At the r2SCAN meta-GGA level, Pt2Pr(100) (space group No. 227) shows a WF of 3.15 eV.
At the r2SCAN meta-GGA level, InCdIr(010) (space group No. 47) shows a WF of 4.04 eV.
According to r2SCAN meta-GGA, Ga2Pt3Tm(10-12) (space group No. 194) has a WF of 3.79 eV.
Experiment gives TaSi2 (P6222) a work function of 4.71 eV (298 K). At the r2SCAN meta-GGA level, hexagonal TaSi2(11-22) shows a WF of 4.56 eV.
At the r2SCAN meta-GGA level, the (112) surface of CaYMg6 (space group P4/mmm) shows a WF of 3.63 eV.
According to r2SCAN meta-GGA, Pt4Ni7(01-2) (space group No. 2) has a WF of 4.85 eV.
According to r2SCAN meta-GGA, Co3Ti2Sc(001) (space group No. 123) has a WF of 2.48 eV.
At the r2SCAN meta-GGA level, InNi2La2(041) (space group No. 55) (spin polarisation off) shows a WF of 2.98 eV.
At the r2SCAN meta-GGA level, ReGe2(210) (space group No. 62) shows a WF of 4.80 eV.
According to r2SCAN meta-GGA, Zr3MgN(011) (space group No. 63) has a WF of 3.63 eV.
According to r2SCAN meta-GGA, Au2Nb(11-20) (space group No. 191) has a WF of 5.09 eV.
According to DFT (PBEsol), CoGe2(210) (space group No. 64) (spin polarisation off) has a WF of 4.73 eV.
At the r2SCAN meta-GGA level, the (211) surface of Hf2Be2Tl (space group P4/mbm) shows a WF of 4.29 eV.
At the r2SCAN meta-GGA level, hexagonal ReB2(10-10) shows a WF of 4.74 eV.
According to r2SCAN meta-GGA, NiLa2(011) (space group No. 62) (spin polarisation off) has a WF of 2.61 eV.
According to r²SCAN+rVV10, the (31-1) surface of Hf2Zr2N3 (space group C2/m) has a WF of 2.95 eV.